Task: estimate the r²SCAN+rVV10 result for the reaction Hf(NMe2)4 → HfC8H24N4(H)* (in which the surface's O-H bond parts, with what it took from the surface in brackets; Hf(NMe2)4 = tetrakis(dimethylamido)hafnium) at a full inhibitor layer of benzenethiol (bound by PhSH + OH* → C6H5S* + H2O; 4.2 per nm²), less one molecule per cell, on non-crystalline HfO₂ with 6.7 surface OH groups per square nanometer (1.19 nm² supercell) (remark: an unconfirmed saddle; one patch of a glass that a learned potential made).
Answer: transition-state N–H distance (reacting atoms) 1.62 angstrom and transition-state O–H distance (reacting atoms) 1.09 angstrom